First-principles data

We ran r2SCAN+rVV10 on HgV2O6 in P-1, no. 2 and found that its density is 5.71 g/cm³ and its cohesive energy is 5.15 eV/atom.

We ran r2SCAN meta-GGA on Ir2Zn2Al in I4/mmm, no. 139 and found that its density is 13.38 g/cm³, its energy above competing phases is 39 meV/atom, its cohesive energy is 4.73 eV/atom and its states at Fermi level is 0.16 per eV per atom.

When Ba8Lu3HfTa4O24 in Pm-3m, no. 221 is calculated with r2SCAN meta-GGA, the density is 8.29 g/cm³, the energy above competing phases is 13 meV/atom, the cohesive energy is 6.85 eV/atom and the states at Fermi level is 0.11 per eV per atom.

We ran r2SCAN+U+rVV10 on Cu2Si2O5 in C2, no. 5 and found that its density is 3.48 g/cm³ and its energy above competing phases is 74 meV/atom.

We ran r2SCAN meta-GGA on Ti5O2 in C2/c, no. 15 and found that its density is 4.98 g/cm³, its energy above competing phases is 15 meV/atom, its cohesive energy is 5.87 eV/atom and its states at Fermi level is 0.39 per eV per atom.

We ran r2SCAN meta-GGA on Cd2SiO4 in Pnma, no. 62 and found that its density is 5.75 g/cm³, its energy above competing phases is -10 meV/atom and its cohesive energy is 4.67 eV/atom.

When Na7TlCl8 in R-3m, no. 166 is calculated with r2SCAN+rVV10, the density is 2.97 g/cm³, the energy above competing phases is 10 meV/atom and the cohesive energy is 3.32 eV/atom.

When Ba2Ca5AgW8O32 in P1, no. 1 is calculated with r2SCAN+U+rVV10, the density is 6.51 g/cm³ and the energy above competing phases is 35 meV/atom.

We ran r2SCAN+U on USbO5 in C2/c and found that its density is 7.48 g/cm³ and its energy above competing phases is -65 meV/atom.

We ran HSE06 hybrid DFT on Sr15Ti16TeO48 in Fmm2, no. 42 and found that its density is 5.17 g/cm³ and its energy above competing phases is 37 meV/atom.

When Ta4NiRuC in F-43m, no. 216 is calculated with r2SCAN meta-GGA, the density is 14.66 g/cm³, the energy above competing phases is 35 meV/atom, the cohesive energy is 7.67 eV/atom and the states at Fermi level is 0.64 per eV per atom.

We ran HSE06 hybrid DFT on Y7Cu16TiO32 in P1, no. 1 and found that its density is 6.12 g/cm³.

We ran r2SCAN+U+rVV10 on Cr12Ge6O27Cl4F2 in C2, no. 5 and found that its density is 3.75 g/cm³ and its energy above competing phases is 61 meV/atom.

We ran r2SCAN meta-GGA on Ni3Ta7O20 in P2/c, no. 13 and found that its density is 8.58 g/cm³, its energy above competing phases is 100 meV/atom, its cohesive energy is 6.86 eV/atom and its states at Fermi level is 0.16 per eV per atom.

We ran r2SCAN meta-GGA on CsSc4Fe2Te2 in P4/mmm, no. 123 and found that its density is 4.64 g/cm³, its energy above competing phases is 67 meV/atom, its cohesive energy is 4.07 eV/atom and its states at Fermi level is 0.40 per eV per atom.

We ran r2SCAN meta-GGA on Ag2MgSiS4 in I-42m, no. 121 and found that its density is 3.80 g/cm³, its energy above competing phases is 29 meV/atom and its cohesive energy is 3.75 eV/atom.

When Sr13Nd3Al8Ta8O48 in I-4, no. 82 is calculated with r2SCAN meta-GGA, the density is 7.04 g/cm³, the energy above competing phases is 57 meV/atom and the states at Fermi level is 0.22 per eV per atom.

When Li6Zn6V5SbO24 in P1, no. 1 is calculated with r2SCAN meta-GGA, the density is 3.59 g/cm³, the energy above competing phases is 27 meV/atom and the cohesive energy is 4.89 eV/atom.

We ran r2SCAN meta-GGA on M-type LuTaO4 and found that its density is 9.82 g/cm³, its energy above competing phases is -60 meV/atom and its cohesive energy is 7.46 eV/atom. As measured, LuTaO4 (phase not stated) has a density of 9.75 g/cm³.

We ran r2SCAN meta-GGA on SrRh2O4 in Pnma and found that its density is 7.38 g/cm³, its energy above competing phases is -36 meV/atom and its cohesive energy is 5.04 eV/atom.

When RhIr in I41/amd is calculated with r2SCAN meta-GGA, the density is 17.59 g/cm³, the energy above competing phases is -2 meV/atom, the cohesive energy is 6.29 eV/atom and the states at Fermi level is 1.00 per eV per atom.

We ran r2SCAN meta-GGA on InSnTaS6 in P312, no. 149 and found that its density is 4.68 g/cm³ and its cohesive energy is 4.19 eV/atom.

When BiV3O9 in C2221, no. 20 is calculated with r2SCAN meta-GGA, the density is 4.22 g/cm³, the energy above competing phases is 45 meV/atom and the cohesive energy is 5.49 eV/atom.

When ScPd11Ag24 in Cm, no. 8 (NSP calculation) is calculated with r2SCAN meta-GGA, the density is 10.61 g/cm³, the cohesive energy is 3.39 eV/atom and the states at Fermi level is 0.297 per eV per atom.

We ran r2SCAN meta-GGA on Ta4Si2C3 in P-3m1, no. 164 and found that its density is 11.81 g/cm³, its energy above competing phases is 122 meV/atom, its cohesive energy is 7.60 eV/atom and its states at Fermi level is 0.37 per eV per atom.

We ran r2SCAN meta-GGA on BAs3N in P312, no. 149 and found that its density is 3.64 g/cm³, its energy above competing phases is 58 meV/atom and its cohesive energy is 4.41 eV/atom.

When ZnI2 in P1, no. 1 is calculated with r2SCAN meta-GGA, the density is 4.66 g/cm³, the energy above competing phases is 45 meV/atom and the cohesive energy is 1.99 eV/atom. When ZnI2 (I41/acd) is measured, the density is 4.736 g/cm³ (298 K) and the cohesive energy is 1.91 eV per atom (heats of formation).

When LaSiO3F in P-62c is calculated with r2SCAN meta-GGA, the density is 4.92 g/cm³, the energy above competing phases is 26 meV/atom and the cohesive energy is 6.62 eV/atom.

We ran r2SCAN meta-GGA on Zr2TiN4 in Fd-3m, no. 227 and found that its density is 5.32 g/cm³, its energy above competing phases is 147 meV/atom and its cohesive energy is 6.66 eV/atom.

When Th4Co2Si5 in Cmmm, no. 65 is calculated with r2SCAN meta-GGA, the density is 8.47 g/cm³, the cohesive energy is 5.84 eV/atom and the states at Fermi level is 0.58 per eV per atom.

We ran r2SCAN meta-GGA on LuZnBe(PO4)F4 in I-4m2, no. 119 and found that its density is 5.44 g/cm³, its energy above competing phases is 58 meV/atom and its cohesive energy is 5.44 eV/atom.

We ran r2SCAN meta-GGA on BaZrGe3O9 in P-6c2, no. 188 and found that its density is 4.46 g/cm³, its energy above competing phases is 16 meV/atom and its cohesive energy is 5.66 eV/atom.